Within r²SCAN+SOC, monoclinic TiGe3Te8 in No. 3 (remark: doubtful: it includes the strain energy of another functional's geometry) is found to have a GeTe2–TiTe2 mixing energy (Pbcn endmembers as reference) of 29.69 meV/atom. monoclinic Ti3GeTe8 in No. 3 was studied in PBEsol (remark: doubtful: the cell and its end members may not have kept one structure), where its GeTe2–TiTe2 mixing energy (Pbcn endmembers as reference) equals 21.63 meV/atom.